Compound  Symmetry  Case  Theory  Remark  Work function Φ [eV]
(110)-oriented half-Heusler MgCuBi surface  F4̄3m, no. 216  6.7 Å film  PBE+D3(BJ)  -  4.2
PbSi₃C₃Sn  -  2D sheet  PBE  doubtful  4.6
(100)-oriented LaAl₄ surface  I4/mmm, no. 139  6.5 Å film  WC  -  3.7
(101̄0)-oriented Nb₂AlC MAX phase surface  -  5.4 Å film  r2SCAN  -  4.3